Fr1 I2 K1 (R-3m, No. 166), -1.5% (0001) biaxial strain; PET-MAD-S 1.6 (machine-learned potential); volume: 52.8 Å³/atom
K2 P1 Rb1 (Fm-3m, No. 225); MACE-MPA-0 (machine-learned potential); bulk modulus: 25 GPa
Au1 Hf4 Ir1 (P4/mmm, No. 123), uniaxial [001] strain of +2%; LDA; density of states within about 0.2 eV of the Fermi level: 0.513 states/eV per atom; energy relative to the unstrained cell: 2.391 meV/atom; uniaxial stress, positive in tension: 2.108 GPa
Ru1 Ti1 V2 (F-43m, No. 216); PBEsol; bulk modulus: 214 GPa
Ag1 Y3 Zn2 (P4/mmm, No. 123); WC; calculated band gap: 0.00 eV
Ge3 Pb1 Si3 Sn1 (Pm, No. 6), -1.6% (001) biaxial strain; PBEsol; longest distance from Ge to its first shell of neighbours: 2.632 Å; strain normal to the (001) plane: 0.841 %
Ge1 Mg1 O8 P2 (C2/m, No. 12), +2% strain along [001], no Poisson relaxation; r2SCAN+D3(BJ); calculated smallest direct gap: 4.462 eV
Ag1 Au2 Cu5 (Cmmm, No. 65); EAM (force field); shear modulus (Hill average): 23.03 GPa; Young's modulus (Hill average): 64.94 GPa; highest zone-centre vibration of the computed cell: 217.1 cm⁻¹; energy of mixing from Au3Cu5 and Ag3Cu5 in the Cmmm structure: -2.119 meV/atom; Poisson's ratio (Hill average): 0.410; longitudinal speed of sound in a polycrystal: 3.522 km/s